Simulation summary

Crystal & Space group & Theory & net magnetic moment μ [μB per atom] \\
\hline
tetragonal K2GeAs2 & P-4m2 & r²SCAN+rVV10 & 0.00 \\
hexagonal Hg2K & P6_3/mmc & DFT-PBEsol & 0.00 \\
orthorhombic Zn2RbAsTe & Pnma & hybrid DFT (HSE06) & 0.00 \\
La2ReOs3 & P63/mmc & DFT (r2SCAN) & 0.00 \\
tetragonal TaSiTe & P4/nmm & r²SCAN+rVV10 & 0.00 \\
hexagonal BiInTl & P6_3/mmc & DFT (r2SCAN) & 0.00 \\
cubic RuSr2H6 & Fm-3m & r²SCAN+rVV10 & 0.00 \\
monoclinic WB2O6 & Cm & DFT (r2SCAN) & 0.00 \\
LiScAs2O7 & C2 & hybrid DFT (HSE06) & 0.00 \\
orthorhombic potassium tetrabromoindate (KInBr4) & Ama2 & r²SCAN+rVV10 & 0.00 \\
orthorhombic lithium calcium orthosilicate (Li2CaSiO4) & Pmc2_1 & DFT (r2SCAN) & 0.00 \\
tetragonal Hg2BrF & I4mm & r²SCAN+rVV10 & 0.00 \\
K3NaHfTe4 & Pnma & r²SCAN+rVV10 & 0.00 \\
monoclinic AgAsS2 & Cc & DFT (r2SCAN) & 0.00 \\
Bi(TeO3)F & P21/m & DFT (r2SCAN) & 0.00 \\
hexagonal NiLi2P & P6_3/mmc & DFT-PBE & 0.00 \\